First-principles data

Y2FeC2 in C2/m; r2SCAN+rVV10; magnetic moment: 0.00 μ_B/atom